{"formula": "non-crystalline InGaZnO₄", "case": "O atom (of a hydroxyl; neighbours In at 2.13 Å (which has 5 O), In at 2.17 Å (6 O); H at 0.985 Å; 0.98 Å from the defect) at an O vacancy holding two H (charge 0; as one H on metal and a hydroxyl; the missing O was bonded to 3 In; nearest metals In at 2.0 Å, In at 2.1 Å, In at 2.3 Å, Zn at 3.0 Å and Zn at 3.2 Å)", "xc": "HSE06 on r²SCAN geometries", "remark": "such values missed their lab check; a learned potential made the glass; it may ionize in a larger cell; includes a lasting rearrangement of the glass; the sign means little, as η is near 1", "electric quadrupole coupling constant C_Q of the O-17 nucleus [MHz]": -4.31, "asymmetry parameter η of the electric field gradient tensor": 0.96}